We ran OFR2 on Pd2PuSi2 (No. 139) (remark: not the ground state) and found that its density of electronic states g(E) within roughly 0.2 eV on either side of the Fermi level is 1.250 states/eV per atom, its spin polarisation near the Fermi level is 46.15 % and its largest atomic spin magnetic moment is 4.919 μB. When the (010) surface plane of Pd2Nb (No. 71) (9.8 Å thick film) is calculated with HSE06, the density of electronic states g(E) within roughly 0.2 eV on either side of the Fermi level is 0.563 states/eV per atom. We ran r2SCAN on the (110) surface plane of Ag2RhSr4 (No. 12) (13.2 Å thick film) and found that its density of electronic states g(E) within roughly 0.2 eV on either side of the Fermi level is 0.639 states/eV per atom. We ran HISS on the (0001) surface plane of NiFe3 (No. 166) (6.5 Å thick film) and found that its density of electronic states g(E) within roughly 0.2 eV on either side of the Fermi level is 0.178 states/eV per atom, its spin polarisation near the Fermi level is 7.43 % and its largest atomic spin magnetic moment is 3.272 μB. We ran r2SCAN+D3(BJ)-ATM on the (100) surface plane of RuLiO3 (No. 62) (10.3 Å thick film) and found that its density of electronic states g(E) within roughly 0.2 eV on either side of the Fermi level is 0.584 states/eV per atom. We ran PBEsol on the (11-20) surface plane of ZnPd2Ba6 (No. 162) (7.9 Å thick film) and found that its density of electronic states g(E) within roughly 0.2 eV on either side of the Fermi level is 0.908 states/eV per atom. We ran HSEsol on a (10-10)-oriented slab of Pd3Ta (approximately 14 Å in thickness, {10-10}-oriented in the parent hexagonal frame, platinum in place of the outermost palladium) and found that its density of electronic states g(E) within roughly 0.2 eV on either side of the Fermi level is 0.430 states/eV per atom. We ran HSEsol+SOC on the (001) surface of WIr2Al8 (Immm) (11.0 Å film) and found that its density of electronic states g(E) within roughly 0.2 eV on either side of the Fermi level is 0.269 states/eV per atom.